Simulation summary

1. wolframite-type indium orthovanadate, Te atom occupying a vanadium lattice site (Te_V), 1 of 4 replaced: PBE0 calculated HOMO-LUMO energy gap ΔEHL 2.883 eV, net spin magnetisation per cell 1 μ_B, largest atomic spin magnetic moment 0.820 μ_B
2. CdZn2SeTe2 in I-4m2, (100) surface, 10.7 Å film: DFT-PBEsol E_vac − E_CBM 3.9 eV
3. Ti₈C₄N₃O in R-3m, B atom occupying a C lattice site (BC) (site 1 of 2), 1 of 8 replaced: DFT-r2SCAN substitutional energy 1.2 eV
4. CrAl₇ in Fm-3m, neutral Cr antisite on the Al site (CrAl) (next to 12 Al), 32-site supercell: rev-vdW-DF2 average DOS within approximately ±0.4 eV of the Fermi level 0.498 states/eV per atom, DOS spin polarization near EF -2.69 %, largest atomic spin magnetic moment 2.671 μ_B